DFT results

compound	symmetry	system	method	remark	result
Al₃B₃N₅P	Cm, #8	Al_B[0] defect (next to 3 N), 36-atom supercell, elemental reference states	r2SCAN+D3(BJ)	doubtful: the cells may differ in a second way, such as a distortion that only some of them made, so their differences needn't come from the stated change	formation energy -2.55 eV
GeSiCSn	Pm, #6	-	DFT-r2SCAN	-	density of states within about 0.4 eV of the Fermi level 0.138 states/eV per atom